DFT results

Q: What does DD-r2SCAN give for Ge on Si's site next to interstitial H in β-Si3N4 in P63/m (in its lowest form at each charge) (remark: not checked against measurements)?
A: The lowest principal value of the force dipole tensor at defect charge q = -1, Fermi level at the top of the valence band (positive when it dilates the crystal) is 2.2 eV, the intermediate principal double-force moment of the defect (elastic dipole, positive = expansive), charge -1, Fermi level at the top of the valence band is 6.0 eV and the maximum principal elastic dipole, charge -1, EF − E_VBM = 0 (positive for expansion) is 19.8 eV.

Q: What does LAK on r2SCAN geometries give for an In atom (bonded to 4 O and 1 H; to 4 O without the defect; 1.97 Å from the defect) at interstitial H (charge -1; as H on metal; nearest metals Ga at 1.7 Å, In at 2.0 Å, In at 2.7 Å, Ga at 3.1 Å and Ga at 3.1 Å) in InGaZnO4 quenched into the amorphous state at 270 K ps⁻¹ (remark: such values missed their lab check, which had only other elements; a learned potential made the glass; usually not the lowest form at this charge)?
A: The quadrupole coupling constant C_Q of ¹¹⁵In is -85 MHz.

Q: What does HSE06 at r2SCAN's lattice give for the Si–O complex (Si_Hf–O_i) in m-hafnia (charge -2, at a 3-fold site of O, C1 symmetry, local vibrational mode: the 3rd highest of 3) (remark: its lab check passed, but had no case like this; may lie within the host's longitudinal optical band)?
A: The ω_harm is 850 cm-1.

Q: What does HSE06 give for the C–Sn complex (C_O–Sn_Si) in quartz (silica) in P3_221, no. 154 (charge -1, spin 1/2, about C1 symmetry, nucleus: O with 2 Si at 1.59 to 1.62 Å, 2.76 Å from the atom with the most spin)?
A: The ¹⁷O A_iso is -4.49 MHz, the ¹⁷O anisotropic hfi parameter (A∥ − a)/2 is -1.31 MHz, the quadrupolar coupling constant χ of oxygen-17 is -5.09 MHz, the quadrupole asymmetry parameter is 0.32, the atomic spin population (Voronoi partitioning) is 0.007 electrons and the s-orbital spin population in the atom's PAW sphere is 0.001 electrons.

Task: estimate the r2SCAN result for iridium (Ir) in Fm-3m, no. 225 (sheared along [1-10] on (110), cell otherwise free to relax).
Answer: lowest phonon frequency on a small supercell's q-grid at shear strain γ = 7% (zone-center acoustic modes omitted, negative for an unstable mode) 2.47 THz and lowest phonon frequency on a small supercell's q-grid at shear strain γ = 10.5% (zone-center acoustic modes omitted, negative for an unstable mode) 1.87 THz

Q: What does ωB97M-V/SMD//B3LYP-D4 give for the aqueous cleavage of the Si-O bond of Si(C3H7)(OH)2-OSiH3 (a cluster model of a low-k film or a silane's monolayer) by HF2⁻ (3 further explicit waters, etchant at 1 mol/L, associative path) (remark: this method missed its lab check; the change with temperature is unreliable; a lower path may exist)?
A: The effective activation Gibbs energy at 80 °C (maximum rise above the lowest preceding minimum, reactants included) is 74.1 kJ/mol and the base-10 logarithm of the per-bond Eyring rate in s⁻¹ at 80 °C and an etchant concentration of 1 mol L⁻¹ is 1.9.

Task: estimate the HSE06 + Boltzmann transport with a constant mean free path result for SrCu in P6_3/mmc, no. 194 (DFT-r2SCAN optimised crystal structure) (remark: the same calculation in r2SCAN missed its lab check; without dispersion, so weakly bound layers or chains may lie too far apart).
Answer: ordinary Hall coefficient for B ∥ a and ωcτ ≪ 1 at 295 K (RH < 0 for electrons) -3.80 ×10⁻¹⁰ m³/C, low-field ordinary Hall coefficient RH at 295 K for B ∥ c 2.20 ×10⁻¹⁰ m³/C and ordinary RH at 295 K (low-field limit, directional average, negative if electron-like) -1.80 ×10⁻¹⁰ m³/C

Q: What does r2SCAN give for a free-standing 1.17 nm thick (001) film of MoSi2 in I4/mmm (9 atomic layers, both faces Si-terminated and cut 1.29 Å above the next Mo layer, with 9.7 Cl atoms/nm² adsorbed in an ordered layer on the top face, 300 K, current along [110]) (remark: not checked against measurements; the adsorbed atoms are so close that they probably repel and overlap)?
A: The ballistic conductance per unit width is 5.33 G₀/nm, the ballistic conductance per unit area is 0.352 ×10¹⁵ S/m², the (G_bal/A)/(G_bal/A)_bulk is 3.13, the conductivity normalised by its bulk value at the same constant τ is 2.37 and the ballistic conductance relative to the clean film along the same crystal direction is 1.54.

Q: What does HSE06 give for missing In atom near the interface of amorphous Al2O3 with amorphous In3GaZn2O8 (in the amorphous In3GaZn2O8, 2.3 Å away from interface 1) (remark: one site in one model; the glass itself may hold the carrier; the defect moves or rebonds away from this site; this method missed its lab check)?
A: The (+1/0) charge transition level above the a-In3GaZn2O8 VBM is 1.31 eV.

Q: What does r2SCAN+rVV10 give for initially bare Si(100), with buckled dimers (p(2×2)), after adsorbing 1.7 H per nm² (1.18 nm² cell) (remark: this method missed its lab check on level shifts)?
A: The highest occupied energy level of the slab with respect to vacuum is -5.28 eV and the conduction band minimum of the slab relative to vacuum is -4.70 eV.

Task: estimate the rev-vdW-DF2 result for Sn in place of one Si atom 4.4 Å below the Si-terminated C54-TiSi2(111) surface (axes a < b < c) (remark: the clean surface is partly reconstructed).
Answer: signed vertical distance of Sn above the clean slab's top atoms -4.32 Å, off-site displacement of Sn 0.07 Å, distance from the tin atom to its nearest silicon neighbor 2.61 Å, distance from the tin atom to its nearest titanium neighbor 2.65 Å, Bader effective charge of Sn -0.28 e and greatest distance moved by a host atom 0.22 Å

Q: What does HSE06 give for the N–vacancy complex (N_O–V_O) in sinoite (disilicon dinitride oxide) (charge +2, spin 1/2, about Cs symmetry, nucleus: Si with 4 N at 1.68 to 1.75 Å, 1.68 Å from the atom with the most spin, mean of 2 alike) (remark: the isotropic part lacks core polarization)?
A: The smallest-magnitude principal value of the ²⁹Si hyperfine tensor is 31.9 MHz, the intermediate-magnitude principal value of the ²⁹Si hyperfine tensor is 34.7 MHz and the largest-magnitude principal value of the ²⁹Si hyperfine tensor is 35.5 MHz.

Q: What does optB88-vdW//rev-vdW-DF2 give for AlHF2(a) → AlF2(a) + H(a) on the Al-terminated (100) face of RuAl (remark: the same calculation in rev-vdW-DF2 missed its lab check)?
A: The energy barrier for the surface reaction from the adsorbed initial state is 1.14 eV and the ETS − E(gas-phase reactant) is -1.34 eV.

Q: What does r2SCAN give for a Si dangling bond (backed by three O) near the interface of SiO2 on Si0.75Ge0.25(110) strained to Si (4.3 Å into the amorphous SiO2 from interface 2) (remark: one site in one model; a lower electronic state wasn't relaxed; the same calculation in HSE06 missed its lab check)?
A: The U_eff (q = 0) is 1.06 eV.

Task: estimate the r2SCAN-D4//ωB97X-D3(BJ) result for the gas-phase dissociative electron attachment e⁻ + Ta(NEtMe) → Ta + NEtMe⁻ (remark: not checked against measurements; an atom's spin-orbit lowering may be too small).
Answer: thermochemical reaction threshold ΔE(0 K) 3.16 eV

Task: estimate the LDA result for Sb-substituted polar orthorhombic ZrO2 with Sb on 12.5% of cation sites and 3.12% of the O sites vacant to compensate it (σ = 0, Zr28Sb4O62 SQS (one configuration), monodomain, direction 1 = longest axis, direction 3 = +P defined from the fluorite structure) (remark: not checked against measurements).
Answer: C11 315 GPa, C22 324 GPa, C33 327 GPa, C23 120 GPa, C13 112 GPa and C12 135 GPa

Q: What does r2SCAN ΔSCF on HSE06 geometries give for an O atom (bonded to 3 Si at 1.75 to 1.82 Å; 4.5 Å from the defect's centre; 5.1 Å into the amorphous SiO2 from the interface) at an O vacancy (charge +2; 3.3 Å into the amorphous SiO2 from the interface) in a stack of orthorhombic Hf0.5Zr0.5O2(100) slab supported on non-crystalline SiO2 (remark: atoms' shifts narrowly missed their lab check; one small model of the interface; the alloy is an ordered stand-in; includes this model's interface dipole)?
A: The core-level O 1s binding-energy shift (relative to the mean line inside the orthorhombic Hf0.5Zr0.5O2 without the defect) is 5.03 eV.

Q: What does a mean-field microkinetic model on r2SCAN+rVV10//rev-vdW-DF2 (worse than guessing on published processes) give for two-step thermal ALD of rhodium on Rh(111) (Rh(EtCp)(1,5-COD) dose, then NH3 dose) (doses: 10 Pa for 2 s then 100 Pa for 10 s, with 5 s purges, cod: 1,5-cyclooctadiene) (remark: this model missed its lab check; the model has no sink for the precursor's carbon, so any that stays limits growth; the slab's lower magnetic state isn't used; self-limited growth, with solid C favoured; the cycles swing, perhaps falsely, and their mean is taken)?
A: The net areal density of Rh atoms added per cycle at 400 °C is 0.34 atoms/nm².

Q: What does PBEsol ΔSCF on HSE06 geometries give for a Ga atom (bonded to 4 O at 1.77 to 2.08 Å; 5.0 Å from the defect's centre; 0.1 Å into the β-Ga2O3 from the interface) at an O vacancy with added H (charge +3; 4.6 Å into the β-Ga2O3 from the interface) in a stack of non-crystalline Al2O3 on the (-201) plane of beta-phase Ga2O3 (remark: atoms' shifts narrowly missed their lab check; one small model of the interface; the glass has partly ordered; includes a wider rearrangement of the stack; atoms move off their sites; the passivant doesn't stay bonded at the defect)?
A: The core-level Ga 2p binding-energy shift (relative to the mean line inside the β-Ga2O3 without the defect) is 1.08 eV, the initial-state part of the Ga 2p shift (relative to the mean line inside the β-Ga2O3 without the defect) is 1.21 eV and the final-state (screening) part of the Ga 2p shift (relative to the mean line inside the β-Ga2O3 without the defect) is -0.13 eV.

Q: What does ωB97M-V//ωB97X-D3(BJ) give for the gas-phase dissociative electron attachment e⁻ + SeMe(SH) → SeMe⁻ + SH (remark: not checked against measurements)?
A: The thermochemical reaction threshold ΔE(0 K) is 0.71 eV.

Task: estimate the DD-RSH-CAM result for an interstitial Ni atom in GaAl7N8 in Cm, no. 8 (chemically ordered alloy) (remark: a lower state may be missing; less sure for a partly filled d or f shell; a charge may not be stable; this method missed its lab check).
Answer: acceptor ionization energy (0/-) 5.62 eV, trap depth Ec − Et (0/-) 0.36 eV, trap level Et − Ev (-/2-) 5.69 eV and trap depth Ec − Et (-/2-) 0.30 eV

Q: What does r2SCAN give for a substrate-free layer, 2.28 nm thick, parallel to the (001) plane of tantalum phosphide (TaP) in I4_1md, no. 109 (16 atomic planes, top and bottom surfaces differ, upper one terminated by Ta) (remark: magnetic here, unlike the bulk, perhaps spuriously)?
A: The relaxed interlayer spacing d_1,2 (layers numbered from the top) is 0.764 Å, the relaxed interlayer spacing d_2,3 (layers numbered from the top) is 1.934 Å and the relaxed interlayer spacing d_3,4 (layers numbered from the top) is 0.956 Å.

Q: What does PBEsol ΔSCF on r2SCAN+rVV10 geometries give for an O atom (in CH3O3S; bonded to S, and to Zn of the surface; accepting an H bond from O; one of 3 alike) of the adsorbed product of the step OH* + MeSO3H → O3SMe* + H2O on hydroxyl-terminated wurtzite ZnO(0001) with bridging OH at a surface density of 5.6 nm⁻² (adsorbed at an areal density of 0.92/nm²) (remark: its lab check passed, but had no case like this; the slab has an unscreened polarization field; the slab's own field lowers the top's lines by roughly 0.2 eV against the substrate's; the product may have lower forms)?
A: The EB(O 1s) (adsorbate-free surface E_vac = 0, calibrated to one experimental line) is 536.15 eV and the O 1s relative binding energy (substrate line set to zero) is 2.63 eV.

Task: estimate the RPBE//rev-vdW-DF2 result for the step in which adsorbed H2O and adsorbed I react to give adsorbed HI and adsorbed OH on Mo(111) (remark: not checked against measurements).
Answer: surface reaction energy ΔE, each adsorbate in its own cell 1.52 eV

Task: estimate the optB88-vdW//rev-vdW-DF2 result for Ni(iPr-amd)2 adsorbed on Al/Ni-terminated NiAl(110) (iPr-amd: N,N'-diisopropylacetamidinate) (remark: the same calculation in rev-vdW-DF2 missed its lab check).
Answer: energy of adsorption (negative = exothermic) -2.36 eV and E_f (vs. Ni(s), CH4(g), NH3(g), H2(g)) 12.31 eV

Task: estimate the r2SCAN+rVV10 result for the reaction H* + H* → H2(g) (recombinative desorption) at two neighbouring top atoms (N-H and N-H) on H-precovered AlN(000-1) (H coverage of 3/4 monolayer, surface supercell of 1.00 nm²) (remark: its electronic state is in doubt).
Answer: zero-point energy difference between transition state and initial state -0.30 eV

Task: estimate the r2SCAN-D4/SMD//B3LYP-D4 result for the aqueous cleavage of the Si-N bond of Si(NHSiH3)2(OH)-NHSiH3 (a cluster model of silicon nitride) by H2PO4⁻ (3 further explicit waters, etchant at 1 mol/L, associative path) (remark: this method missed its lab check; the change with temperature is unreliable; ωB97M-V's Si-N barriers are far below those from measured etch rates).
Answer: base-10 logarithm of the per-bond Eyring rate in s⁻¹ at 80 °C and an etchant concentration of 1 mol L⁻¹ 4.4 and base-10 logarithm of the per-bond Eyring rate in s⁻¹ at 160 °C and an etchant concentration of 1 mol L⁻¹ 4.0

Task: estimate the r2SCAN+rVV10 result for the etch step (*Ge)GeF3 + HF(g) → *GeH + GeF4(g) (HF breaking the last Ge-Ge back bond; once the site has reacted with 2 HF) on Si0.5Ge0.5(100)-(2×1), with one H on each dimer atom (1.22 nm² cell) (remark: one random arrangement of the alloy).
Answer: zero-point correction to the activation barrier from the adsorbed state -0.15 eV, change in zero-point energy from the separated reactants to the transition state -0.08 eV, ZPE contribution to the adsorption energy of the unreacted adsorbed state 0.08 eV and change in zero-point energy from the separated reactants to the separated products 0.00 eV

Task: estimate the r2SCAN-D4//ωB97X-D3(BJ) result for the pre-reaction complex of the gas-phase protolysis TiCl4 + HCOOH → Ti(HCOO)Cl3 + HCl (singlet state) (remark: not checked against measurements).
Answer: enthalpy relative to the separated reactants at 298 K -39.4 kJ/mol

Task: estimate the HSE06 on r2SCAN+rVV10 geometries result for an isolated slab with 2 metal-atom layers built from bulk non-polar Pbcn Hf0.5Zr0.5O2 in the (111) orientation (pristine surface, alternating planes of hafnium and zirconium, indexed using lattice parameters 4.9, 5.7 and 5.2 Å) (remark: not checked against measurements).
Answer: E_rel of the parent crystal (reference: bulk monoclinic P21/c) 84.1 meV per cation

Task: estimate the ωB97M-V//ωB97X-D3(BJ) result for the gas-phase ion-pair formation e⁻ + NiF(dmap) → Ni(dmap)⁺ + F⁻ + e⁻ (dmap: 1-dimethylamino-2-propoxo) (remark: not checked against measurements).
Answer: thermochemical reaction threshold ΔE(0 K) 8.37 eV

Task: estimate the PBEsol result for the Sb–vacancy complex (Sb_Si–V_Si) in 4H-silicon carbide (ground-state configuration along the migration path) (remark: a rival form or path lies close; not checked against measurements).
Answer: charge-state +1 relaxation volume, Fermi level pinned to the valence band edge -1.8 Å^3 and relaxation volume at charge +1, Fermi level at the bottom of the conduction band -1.6 Å^3